Calculated properties

Zr3O (space group P6_322), F_{O} center, 1 in 6 by HSE06 -> substitution energy 1.97 eV
Ba2FeTaO6 (space group Fm-3m), Mn_{Fe} center, 1 in 4 by r²SCAN+rVV10 (remark: not the ground state) -> substitution energy -0.93 eV
SrCa2LaIr (space group P2/m), Fe_{Ir} center, 1 in 6 by SevenNet-0 (machine-learned potential) -> substitution energy 2.28 eV
Zr2AgS4 (space group I4_1/amd), Ta_{Zr} center, 1 in 8 by optB86b-vdW (remark: doubtful: it includes the strain energy of another functional's geometry) -> substitution energy 2.03 eV
CdBr2, Zn_{Cd} center in a sheet, 1 in 12 by SevenNet-l3i5 (machine-learned potential) -> substitution energy 0.22 eV
Ba2IrAgN (space group P4/mmm), C_{N} center, 1 in 6 by MACE-MPA-0 (machine-learned potential) -> substitution energy 1.13 eV
RbCrC2O6 (space group R-3), B_{C} center, 1 in 8 by PBEsol -> substitution energy -1.92 eV
Sr3ZrAl2O9 (space group P-3m1), Sn_{Al} center, 1 in 4 by PBEsol -> substitution energy 2.14 eV
GeSiO4 (space group Cmmm), H_{O} center (next to 1 Ge and 2 Si), 1 in 16 by SCAN (remark: doubtful: it includes the strain energy of another functional's geometry) -> substitution energy 6.72 eV
CaFe2Si2 (space group I4/mmm), Al_{Si} center, 1 in 10 by r²SCAN+rVV10 -> substitution energy 1.02 eV
InGa4P2Sb3 (space group Cm), Sn_{Sb} center (next to 2 Ga and 2 In), 1 in 9 by PBEsol -> substitution energy 0.36 eV
CdSe (space group Fm-3m), Sr_{Cd} center, 1 in 16 by PBEsol -> substitution energy -2.99 eV
VCo3Si5 (space group I-4m2), Pd_{Co} center (next to 8 Si), 1 in 12 by PBEsol -> substitution energy 0.40 eV
BiBr (space group P-1), Se substituting for Bi (site 3 of 4), 1 in 16 by rVV10 -> substitution energy -0.15 eV
Mg2Si (space group Pnma), Pb substituting for Mg (12-fold site), 1 in 16 by HSE06 (remark: doubtful: it includes the strain energy of another functional's geometry) -> substitution energy 1.41 eV
Cd5ZnS5Se (space group R3), Br_{S} center (site 3 of 3), 1 in 10 by r2SCAN -> substitution energy 1.09 eV
In2Al5Sb7 (space group I-4m2), Cd_{Al} center (site 3 of 3), 1 in 10 by PBEsol -> substitution energy 0.66 eV
Mg5PtZn4 (space group P4/mmm), Al_{Mg} center (next to 6 Mg and 8 Zn), 1 in 20 by HSE06 -> substitution energy 0.25 eV
Sb2Se2Te (space group R-3m), vanadium replacing Sb, 1 in 14 by PBEsol (remark: doubtful: it includes the strain energy of another functional's geometry) -> substitution energy -0.41 eV
TiTa2Sb (space group P42/mmc), Mg substituting for Ti, 1 in 8 by SevenNet-0 (machine-learned potential) -> substitution energy 1.35 eV
Fe2Co3Ni3 (space group P-4m2), Mo substituting for Fe (next to 8 Co and 4 Ni), 1 in 8 by r²SCAN+rVV10 (remark: doubtful: it includes the strain energy of another functional's geometry) -> substitution energy 0.90 eV
Ag2GeS3 (space group Cmc21), Bi substituting for Ge, 1 in 6 by SevenNet-l3i5 (machine-learned potential) -> substitution energy 0.76 eV
Ti5Ta (space group P-62m), Hf_{Ta} center, 1 in 6 by r2SCAN -> substitution energy -0.15 eV
LaScBi2O6 (space group R3), Si substituting for Bi (site 2 of 2), 1 in 6 by SCAN+rVV10 (remark: doubtful: it includes the strain energy of another functional's geometry) -> substitution energy -4.08 eV
LaPt4Ga6 (space group P-6m2), Au_{Pt} center (8-fold site), 1 in 12 by r2SCAN -> substitution energy 1.00 eV
HgGa4Sb4Se (space group Cm), Te substituting for Sb (site 4 of 4), 1 in 12 by r2SCAN (remark: doubtful) -> substitution energy 0.35 eV
Mg2Cd3S4Te (space group I-4m2), Ag_{Cd} center (next to 4 S), 1 in 15 by PBEsol (remark: doubtful) -> substitution energy 1.79 eV
FeSi2 (space group P4/mmm), Li_{Fe} center, 1 in 8 by PBEsol -> substitution energy 1.63 eV
TiS (space group P-6m2), Au_{Ti} center, 1 in 18 by HSE06 (remark: doubtful: it includes the strain energy of another functional's geometry) -> substitution energy 5.09 eV
4H-SiC, Se_{Si} center (site 2 of 2), 1 in 16 by r2SCAN -> substitution energy 6.65 eV
wurtzite MgTe, Hg_{Mg} center, 1 in 18 by r2SCAN -> substitution energy 1.82 eV
BaMgPdZn (space group R3m), In_{Mg} center, 1 in 8 by PBEsol -> substitution energy -0.21 eV